DFT results

Task: estimate the r2SCAN meta-GGA result for Ca₈In (space group I4/mmm, no. 139).
Answer: interband contribution to ε2 at 3 eV 3.2 and interband contribution to ε2 at 5 eV 2.2

Task: estimate the r2SCAN meta-GGA result for Sc3As2Se (space group Immm).
Answer: interband contribution to ε2 at 0.5 eV 2.5, interband contribution to ε2 at 0.75 eV 0.99, interband contribution to ε2 at 1 eV 0.82, interband contribution to ε2 at 1.25 eV 2.7, interband contribution to ε2 at 1.5 eV 5.2 and interband contribution to ε2 at 2 eV 7.5